{"formula": "ScZr₂NiCu₂Ga₃", "sg": "Amm2, no. 38", "xc": "DFT (r2SCAN)", "mean Bader charge (Sc) [e]": 1.56, "mean Bader charge (Zr) [e]": 1.50, "mean Bader charge (Ni) [e]": -0.96, "mean Bader charge (Cu) [e]": -1.24, "mean Bader charge (Ga) [e]": -0.38}
{"formula": "Y2Ag3AuAl4", "sg": "P-4m2", "xc": "DFT (r2SCAN)", "remark": "metallic, and in good metals electrons carry most of the heat", "bulk over shear modulus": 2.79, "longitudinal sound speed [km/s]": 4.56, "transverse sound speed [km/s]": 2.25, "mean sound speed [km/s]": 2.52, "Debye temperature [K]": 278, "minimum lattice thermal conductivity [W/(m K)]": 0.69}